Simulation summary

trigonal Zn₂YBaGe₂(112̄0) slab (P3̄m1, No. 164), thickness t = 6.4 Å by hybrid DFT (HSE06) → calculated bandgap 0.00 eV
HfZrPd2Ge2 (Pmn21) by DFT (PBEsol) → atomic volume 16.6 Å³ per atom
orthorhombic BaS₂O (Aea2, No. 41) by DFT (PBEsol) (remark: doubtful: two programs disagree under PBEsol) → m_e* 0.82 m_0
Ag2MoBr6 (R-3), sheet, 2 layers by rVV10 → cleavage energy 0.33 J m-2
MgCd2Hg2Te5 (Cm) by DFT (r2SCAN) → a 15.34 Å, b lattice parameter 4.638 Å, lattice constant c 11.33 Å
tetragonal AlZn₂Rh₄Ti (P4/mmm, No. 123) by v2-sregTM → electronic density of states near the Fermi level (within about 0.4 eV) 0.253 states/eV per atom
cubic IrSc₂ (Fd3̄m, No. 227) by DFT (r2SCAN) → formation energy per atom -0.83 eV per atom
triclinic ZrHf₂Y₄O₁₂ (P1, No. 1) by hybrid DFT (HSE06) → calculated bandgap 5.82 eV